First-principles data

MoBO₃ (R3̄c, No. 167)
functional: r2SCAN+U
site magnetic moment (max.): 1.82 μB
magnetization: 0.00 T
lowest energy among non-FM spin configurations, referenced to FM: -9 meV per magnetic atom

InGeO2N (C2/m)
functional: DFT-HSE06
calculated direct gap Eg^dir: 1.92 eV
calculated SOC-corrected band gap: 1.52 eV
density: 6.45 g/cm3
decomposition energy (negative if stable): 76 meV per atom

Sr₇GdMn₈Se₈O₄₈ (P1, No. 1)
functional: r2SCAN+U
modulus of rigidity: 49 GPa
elastic modulus (E): 126 GPa

(001)-oriented Cs₂Mg₃S₄ surface (Ibam, No. 72)
functional: r2SCAN+rVV10
E_vac − E_VBM: 3.26 eV

beryl-type Be₃Sc₂Si₆O₁₈
functional: DFT-PBEsol
cell volume per atom: 12.6 Å³/atom

GdIn₇Se₁₉S (P2₁, No. 4)
functional: r2SCAN+rVV10
cell volume per atom: 28.3 Å³/atom

LuIr3Ge2 (Imma)
functional: DFT (LDA)
net magnetic moment μ: 0.00 μ_B/atom

K₃VO₄ (Pnma, No. 62), Hᵢ center
functional: the study of a defect (r2SCAN, against HSE06's band edges)
ΔEf of the defect at midgap under optimal growth conditions for its formation: 0.79 eV

RbBiSe₂ (P6₃/mmc, No. 194)
functional: r2SCAN+rVV10
density: 5.93 g/cm3
decomposition energy (negative if stable): -40 meV per atom
cohesion energy: 3.09 eV per atom

Tl₄SeCl₂ (I4̄2d, No. 122)
functional: r2SCAN+rVV10
cell volume per atom: 30.1 Å³/atom

ScBS3 (R-3)
functional: DFT-r2SCAN
density: 2.48 g/cm3
decomposition energy (negative if stable): 127 meV per atom
cohesion energy: 5.04 eV per atom

AlPO₄ (P1̄, No. 2), no spin
functional: r2SCAN+rVV10
calculated direct gap Eg^dir: 6.21 eV

CsRb(SH)(SeH) (P2/c, No. 13)
functional: DFT-HSE06
calculated direct gap Eg^dir: 4.18 eV
calculated SOC-corrected band gap: 4.13 eV

Nb(SeO₃)F₃ (P3, No. 143)
functional: r2SCAN+rVV10
calculated Eg: 4.00 eV

ordered Cd₀.₂₅Zn₀.₇₅GaSbTe (Cm, No. 8)
functional: r2SCAN+rVV10
bulk modulus K: 52 GPa

Hf₂N₂Te (P3̄m1, No. 164)
functional: DFT-r2SCAN
net magnetic moment μ: 0.00 μ_B/atom